HSE06 on r2SCAN geometries run on a-Ga-Zn-O (cation ratio Ga:Zn = 1:5), Zn atom (bonded to 4 O at 1.99 to 2.14 Å), quenched, defect-free, sample ID 5 (remark: such values missed their lab check; a learned potential made the glass) finished: ⁶⁷Zn quadrupole coupling C_Q (eQV_zz/h) = 19.8 MHz
r2SCAN meta-GGA run on a-Ga-Zn-O (cation ratio Ga:Zn = 1:2), Zn atom (bonded to 5 O at 1.97 to 2.34 Å), quenched, defect-free, sample ID 4 (remark: such values missed their lab check; a learned potential made the glass) finished: ⁶⁷Zn quadrupole coupling C_Q (eQV_zz/h) = 11.5 MHz, EFG tensor asymmetry = 0.79
HSE06 on r2SCAN geometries run on amorphous In-Zn oxide (In:Zn = 1:5), Zn atom (bonded to 4 O; 2.83 Å from the defect) at an O vacancy holding one H (charge +1; as H on metal; the missing O was bonded to 2 In and 1 Zn; nearest metals Zn at 2.0 Å, In at 2.1 Å, In at 2.5 Å, Zn at 2.8 Å and Zn at 3.2 Å) (remark: such values missed their lab check; a learned potential made the glass) finished: ⁶⁷Zn quadrupole coupling C_Q (eQV_zz/h) = 15.1 MHz
r2SCAN meta-GGA run on a-In-Zn-O (cation ratio In:Zn = 1:2), Zn atom (bonded to 4 O; 2.72 Å from the defect) at an O vacancy holding one H (charge +1; as H on metal; the missing O was bonded to 3 Zn; nearest metals Zn at 1.7 Å, Zn at 1.8 Å, Zn at 2.7 Å, Zn at 2.9 Å and Zn at 3.2 Å) (remark: such values missed their lab check; a learned potential made the glass) finished: ⁶⁷Zn quadrupole coupling C_Q (eQV_zz/h) = 30.5 MHz, EFG tensor asymmetry = 0.65